hybrid DFT (HSE06) predicts that trigonal Li2AlO2F in P-3m1, trigonal has a computed min. direct gap of 8.68 eV. r2SCAN+rVV10 gives Y2Se2S in Immm a magnetic moment per atom of 0.0 μB per atom. DFT (r2SCAN) gives LuCrC2 in P63/mmc an E_f of -0.3 eV per atom. DFT (r2SCAN) gives orthorhombic CaGa in Cmcm, orthorhombic a crystallographic density D_x of 3.54 g/cm^3, an E_compound − E_competing phases of -3 meV atom⁻¹, a crystal binding energy relative to isolated atoms of 3.00 eV per atom and a DOS(E_F) of 0.44 per eV per atom.